Compound	System	Method	Remark	C 1s core-level binding energy (CLBE, Fermi-level reference, aligned to one measured peak) [eV]
uncovered (100) face of copper	C atom (bonded to 3 H and C; one of 2 alike) of intact adsorbed iPrOH, adsorbate coverage of 0.99 per nm²	RPBE ΔSCF on r2SCAN+rVV10 geometries	the hole is probably overscreened in this small cell	285.67
uncovered (111) face of palladium	C atom (bonded to N and 2 C, and to Pd of the surface) of intact adsorbed aniline, adsorbate coverage of 0.95 per nm²	PBEsol ΔSCF on r2SCAN+rVV10 geometries	its lab check passed, but had no case like this	285.61